DFT (r2SCAN) run on orthorhombic TiS2 [Pnma] finished: volumetric mass density = 3.85 g/cm^3, energy above the convex hull of competing phases = 324 meV atom⁻¹, cohesive energy (E_coh) = 4.70 eV/atom [experiment: TiS2 (CdI2 type, P-3m1): density = 3.242 g/cm³ (single crystal, measured density); TiS2 (P-3m1): cohesive energy = 4.94 eV per atom (heats of formation)]
DFT (r2SCAN) run on rhombohedral Li5CuAl2 [R3m] finished: volumetric mass density = 2.10 g/cm^3, energy above the convex hull of competing phases = 45 meV atom⁻¹, cohesive energy (E_coh) = 2.48 eV/atom, Fermi-level density of states = 0.36 per eV per atom
r2SCAN+rVV10 run on tetragonal Cu9In11Se20 [I-4] finished: volumetric mass density = 5.67 g/cm^3, energy above the convex hull of competing phases = 46 meV atom⁻¹, cohesive energy (E_coh) = 3.51 eV/atom
DFT (r2SCAN) run on tetragonal Mg3HfIr4 [P4/mmm] finished: volumetric mass density = 13.85 g/cm^3, energy above the convex hull of competing phases = 8 meV atom⁻¹, cohesive energy (E_coh) = 5.66 eV/atom, Fermi-level density of states = 0.32 per eV per atom
DFT (r2SCAN) run on hexagonal CoNb3Se6 [P6322] finished: volumetric mass density = 6.74 g/cm^3, energy above the convex hull of competing phases = 2 meV atom⁻¹, cohesive energy (E_coh) = 4.85 eV/atom, Fermi-level density of states = 0.39 per eV per atom
DFT (r2SCAN) run on hexagonal BaNiO3 [P63cm] finished: volumetric mass density = 6.12 g/cm^3, energy above the convex hull of competing phases = -106 meV atom⁻¹, cohesive energy (E_coh) = 5.00 eV/atom
DFT (r2SCAN) run on orthorhombic KTbZnO3 [Cmcm] finished: volumetric mass density = 5.28 g/cm^3, energy above the convex hull of competing phases = 105 meV atom⁻¹
DFT (r2SCAN) run on orthorhombic ZrFeIr [Imma] finished: volumetric mass density = 11.83 g/cm^3, energy above the convex hull of competing phases = 22 meV atom⁻¹, cohesive energy (E_coh) = 6.45 eV/atom, Fermi-level density of states = 0.54 per eV per atom
DFT (r2SCAN) run on CaRu6P4 [P-6m2] finished: volumetric mass density = 8.36 g/cm^3, energy above the convex hull of competing phases = 22 meV atom⁻¹, cohesive energy (E_coh) = 5.57 eV/atom, Fermi-level density of states = 0.40 per eV per atom
DFT (r2SCAN) run on GaHf3N2 [P63/mmc] finished: volumetric mass density = 12.44 g/cm^3, energy above the convex hull of competing phases = 52 meV atom⁻¹, cohesive energy (E_coh) = 6.68 eV/atom, Fermi-level density of states = 0.36 per eV per atom
DFT (r2SCAN) run on orthorhombic ZrTi2SnN [Cmcm] finished: volumetric mass density = 6.60 g/cm^3, energy above the convex hull of competing phases = 66 meV atom⁻¹, cohesive energy (E_coh) = 5.70 eV/atom, Fermi-level density of states = 0.53 per eV per atom
DFT (r2SCAN) run on trigonal SrZn2As2 [P-3m1] finished: volumetric mass density = 5.47 g/cm^3, energy above the convex hull of competing phases = -91 meV atom⁻¹, cohesive energy (E_coh) = 2.91 eV/atom
r2SCAN+U+rVV10 run on Ba2TiOF6 [C2/m] finished: volumetric mass density = 5.16 g/cm^3, energy above the convex hull of competing phases = 56 meV atom⁻¹
optB86b-vdW run on rhombohedral Pt2Te3 [R-3m] finished: volumetric mass density = 10.64 g/cm^3, energy above the convex hull of competing phases = -2 meV atom⁻¹, Fermi-level density of states = 0.29 per eV per atom
DFT (r2SCAN) run on cubic Sc6Mg2N [Fm-3m] finished: volumetric mass density = 2.90 g/cm^3, energy above the convex hull of competing phases = 33 meV atom⁻¹, cohesive energy (E_coh) = 4.07 eV/atom, Fermi-level density of states = 0.67 per eV per atom
rev-vdW-DF2 run on orthorhombic SrO3 [Aea2] finished: volumetric mass density = 3.93 g/cm^3, energy above the convex hull of competing phases = 48 meV atom⁻¹
DFT (PBEsol) run on tetragonal SrCu9Zn2 [I41/amd] finished: volumetric mass density = 7.93 g/cm^3, energy above the convex hull of competing phases = 23 meV atom⁻¹, Fermi-level density of states = 0.34 per eV per atom
DFT (r2SCAN) run on ZnSc2O4 spinel finished: volumetric mass density = 4.38 g/cm^3, energy above the convex hull of competing phases = 40 meV atom⁻¹, cohesive energy (E_coh) = 6.15 eV/atom
DFT (r2SCAN) run on orthorhombic CdZnSeS [I212121] finished: volumetric mass density = 5.03 g/cm^3, energy above the convex hull of competing phases = 35 meV atom⁻¹, cohesive energy (E_coh) = 2.84 eV/atom
DFT (r2SCAN) run on tetragonal LaGa2Al2 [I4/mmm] finished: volumetric mass density = 5.45 g/cm^3, energy above the convex hull of competing phases = -17 meV atom⁻¹, cohesive energy (E_coh) = 3.91 eV/atom, Fermi-level density of states = 0.46 per eV per atom
DFT (r2SCAN) run on rhombohedral YHfN2 [R-3m] finished: volumetric mass density = 9.52 g/cm^3, energy above the convex hull of competing phases = -17 meV atom⁻¹, cohesive energy (E_coh) = 6.99 eV/atom, Fermi-level density of states = 0.21 per eV per atom
DFT (r2SCAN) run on tetragonal MgZrAl2 [P4/mmm] finished: volumetric mass density = 3.84 g/cm^3, energy above the convex hull of competing phases = 53 meV atom⁻¹, cohesive energy (E_coh) = 4.05 eV/atom, Fermi-level density of states = 0.27 per eV per atom
DFT (r2SCAN) run on tetragonal Er5Ni2Sb [I4/mcm], no spin finished: volumetric mass density = 9.60 g/cm^3, Fermi-level density of states = 0.766 per eV per atom
DFT (r2SCAN) run on LaNiSb [P63/mmc] finished: volumetric mass density = 7.42 g/cm^3, energy above the convex hull of competing phases = 55 meV atom⁻¹, cohesive energy (E_coh) = 4.68 eV/atom, Fermi-level density of states = 0.34 per eV per atom
DFT-LDA run on tetragonal BaRuB [P4/nmm] finished: volumetric mass density = 5.60 g/cm^3, energy above the convex hull of competing phases = 22 meV atom⁻¹, Fermi-level density of states = 1.06 per eV per atom
r2SCAN+rVV10 run on orthorhombic Nd3Cu4Sn4 [Immm] finished: volumetric mass density = 8.14 g/cm^3, energy above the convex hull of competing phases = -23 meV atom⁻¹, Fermi-level density of states = 0.20 per eV per atom
r2SCAN+rVV10 run on orthorhombic InGaP2S8 [P222] finished: volumetric mass density = 2.58 g/cm^3, energy above the convex hull of competing phases = 80 meV atom⁻¹, cohesive energy (E_coh) = 3.54 eV/atom
DFT (r2SCAN) run on orthorhombic PrRu2Al10 [Cmcm] finished: volumetric mass density = 4.77 g/cm^3, energy above the convex hull of competing phases = -35 meV atom⁻¹, Fermi-level density of states = 0.22 per eV per atom
DFT (r2SCAN) run on Ba2NiTeO6 [R-3m] finished: volumetric mass density = 6.63 g/cm^3, energy above the convex hull of competing phases = -34 meV atom⁻¹, cohesive energy (E_coh) = 4.92 eV/atom
r2SCAN+U run on tetragonal Sr3FeWO7 [I4mm] finished: volumetric mass density = 6.27 g/cm^3, energy above the convex hull of competing phases = 62 meV atom⁻¹
DFT (r2SCAN) run on Cr2Se3 [P-31c] finished: volumetric mass density = 5.53 g/cm^3, energy above the convex hull of competing phases = -25 meV atom⁻¹, cohesive energy (E_coh) = 3.74 eV/atom, Fermi-level density of states = 0.04 per eV per atom [experiment: Cr2Se3 (M (monoclinic, I2/m), C2/m): density = 5.84 g/cm³ (X-ray density); Cr2Se3 (phase not stated): cohesive energy = 3.47 eV per atom (heats of formation)]
DFT (r2SCAN) run on orthorhombic Mn6Fe2Co [Amm2] finished: volumetric mass density = 7.15 g/cm^3, energy above the convex hull of competing phases = 65 meV atom⁻¹, cohesive energy (E_coh) = 3.72 eV/atom, Fermi-level density of states = 0.60 per eV per atom